Within r²SCAN-L, La4ZnCd2HgSi4 in C2 (at 6 GPa) is found to have a near-Fermi-level density of states (DOS, window half-width ≈ 0.4 eV) of 0.581 states/eV per atom. Within DFT-PBEsol, Ta$_6$O (tantalum oxide) in C2/m is found to have a near-Fermi-level density of states (DOS, window half-width ≈ 0.4 eV) of 0.653 states/eV per atom, a shear modulus (VRH average) of 95.22 GPa, a Hill-averaged Young's modulus of 249.8 GPa, a ν (Hill average) of 0.312, a polycrystalline longitudinal sound velocity of 4.625 km/s and a transverse sound velocity v$_t$ of the polycrystalline aggregate of 2.419 km/s. Within DFT-PBEsol, V$_2$Co$_4$PtGeSi$_4$ in I4mm (under an applied pressure of 5 GPa) is found to have a near-Fermi-level density of states (DOS, window half-width ≈ 0.4 eV) of 0.670 states/eV per atom and a largest single-site spin moment (m$_{max}$) of 0.000 μ_B. Within DFT-PBEsol, Ti3TaC3 in Cmcm (+1.6% biaxial strain in the (010) plane) is found to have a near-Fermi-level density of states (DOS, window half-width ≈ 0.4 eV) of 0.378 states/eV per atom, a strain energy E$_s$ of 9.016 meV/atom and an average in-plane stress (σ$_{xx}$ + σ$_{yy}$)/2 (tensile > 0) of 7.650 GPa. Within DFT-r2SCAN, the Fe-Pd-Pt compound FePd$_3$Pt$_5$ in Imm2 (opposite spins on successive (001) layers) is found to have a near-Fermi-level density of states (DOS, window half-width ≈ 0.4 eV) of 0.936 states/eV per atom and a largest single-site spin moment (m$_{max}$) of 3.624 μ_B. Al4Nb3C6 in R-3m was studied in DFT-r2SCAN, where its near-Fermi-level density of states (DOS, window half-width ≈ 0.4 eV) equals 0.237 states/eV per atom. Within DFT-r2SCAN, AlTiO3 in Pnma, #62 ((001) biaxial strain, ε = +3%) is found to have a near-Fermi-level density of states (DOS, window half-width ≈ 0.4 eV) of 0.238 states/eV per atom, a spin polarization P close to the Fermi level of 99.90 %, a largest single-site spin moment (m$_{max}$) of 0.928 μ_B, a strain energy E$_s$ of 23.68 meV/atom and an average in-plane stress (σ$_{xx}$ + σ$_{yy}$)/2 (tensile > 0) of 13.70 GPa. Within DFT-PBEsol, the Au-In compound Au$_6$In$_5$ in C2/m (uniaxial ε_[100] = -4.5%, ε$_⊥$ = 0) is found to have a near-Fermi-level density of states (DOS, window half-width ≈ 0.4 eV) of 0.318 states/eV per atom, a strain energy E$_s$ of 23.69 meV/atom and a stress along the uniaxial loading direction (positive for tension) of -8.978 GPa.